At the PBEsol level, AgSn [P63/mmc, hexagonal] (remark: doubtful) shows an average vF of 10.99 10⁵ m/s. According to PBE, GeNi3OS4 [P-6m2, hexagonal] has a calculated band gap of 0.00 eV.